1. MoPt<sub>2</sub>GeSi<sub>2</sub> (space group No. 26): r²SCAN atomic volume 15 Å3/atom
2. C9H11ClN2O (space group P-1): r²SCAN+rVV10 electron effective mass m<sub>n</sub>* (density of states) 8.3 m0, N<sub>C</sub> (300 K) 6e+20 cm^-3, CB1–CB2 separation 0.16 eV, hole effective mass m<sub>h</sub>* 2.2 m0, valence-band density-of-states effective mass 3.3 m0, effective density of states at the valence band edge at 300 K 1.5e+20 cm^-3
3. Zr<sub>5</sub>Ru<sub>6</sub>Sn (space group No. 71): r²SCAN Zr 4d orbital occupancy per atom 2.9, occupied Zr 4d band centre relative to E<sub>F</sub> -3.06 eV, Ru 4d orbital occupancy per atom 7.4, occupied Ru 4d band centre relative to E<sub>F</sub> -2.79 eV, Sn 5s orbital occupancy per atom 1.3, occupied Sn 5s band centre relative to E<sub>F</sub> -8.88 eV
4. LaY<sub>3</sub>Bi<sub>4</sub> (space group No. 65): r²SCAN+rVV10 La 5d orbital occupancy per atom 2.0, La 4f orbital occupancy per atom 0.2, occupied La 4f band centre relative to E<sub>F</sub> -1.41 eV, Y 4d orbital occupancy per atom 1.9, Bi 6s orbital occupancy per atom 1.6, occupied Bi 6s band centre relative to E<sub>F</sub> -10.67 eV